{"compound": "amorphous SiO2 with 4.1 OH per nm²", "system": "adsorbed product of the step O-Si(OEt)3* + H2O → O-Si(OH)(OEt)2* + EtOH (earlier: Si(OEt)4 binds at O-H and loses OEt as EtOH), coverage 0.69 per nm²", "method": "r²SCAN on r²SCAN+rVV10 geometries", "remark": "one small patch, and a learned potential made the glass; the surface is metastable, as it has a lower form; the product may have lower forms", "change in the vacuum energy level from the adsorbate-free to the adsorbate-covered surface [eV]": -0.04}